Calculated properties

crystal; space group; case; functional; result
AuIn; P4/mmm; started as P4/mmm; r²SCAN+rVV10; elastic constant C44 16.66 GPa
rhombohedral Nb2Ti3N5; R-3m, rhombohedral; -; PET-OMAD-S (machine-learned potential); elastic constant C44 194.2 GPa
rhombohedral Sn5Si3; R3m, rhombohedral; -; PET-OMat-S (machine-learned potential); elastic constant C44 26.15 GPa
rhombohedral ZrMg2SiO6; R3, rhombohedral; -; MACE-MPA-0 (machine-learned potential); "elastic constant C44 76.78 GPa; Poisson's ratio (Hill average) 0.245; longitudinal speed of sound in a polycrystal 7.775 km/s; transverse speed of sound in a polycrystal 4.519 km/s; elastic Debye temperature 685.7 K"
trigonal Al3PSb2; P3m1, trigonal; -; GGA-PBEsol; elastic constant C44 24.95 GPa
cubic Al2PdAg; Fm-3m, cubic; -; GGA-PBE; "elastic constant C44 67.08 GPa; Poisson's ratio (Hill average) 0.372"
trigonal Cu2MgCd3O6; P31m, trigonal; -; PET-OMat-S (machine-learned potential); "elastic constant C44 15.11 GPa; Poisson's ratio (Hill average) 0.410; longitudinal speed of sound in a polycrystal 4.645 km/s; transverse speed of sound in a polycrystal 1.813 km/s; elastic Debye temperature 251.5 K"
rhombohedral MoTiHf2N4; R3m, rhombohedral; -; PET-OMAD-S (machine-learned potential); "elastic constant C44 166.8 GPa; Poisson's ratio (Hill average) 0.305; longitudinal speed of sound in a polycrystal 5.998 km/s; transverse speed of sound in a polycrystal 3.175 km/s; elastic Debye temperature 482.6 K"